Simulation summary

At the optB86b-vdW on r2SCAN geometries level, Sb impurity in zirconium nitride [#225] (chemical potentials bounded by the elemental phases or spontaneous vacancy formation, competing compounds not considered) (remark: not checked against measurements) shows an equilibrium activation energy of diffusion as an interstitial, from its most stable site (Zr-rich) of 9.06 eV and an equilibrium activation energy of diffusion as an interstitial, from its most stable site (N-rich) of 11.26 eV.